Calculated properties

Crystal  Symmetry  Method  Volume [A^3/atom]
ZrIrBi  F-43m, no. 216  r2SCAN meta-GGA  22.3
Cu2MgGeSe4  I-4, no. 82  B1WC  22.2
P2Sb2S3  R-3m, no. 166  rVV10  22.2
Sn2SiGe2  R3m, no. 160  rev-vdW-DF2  27.7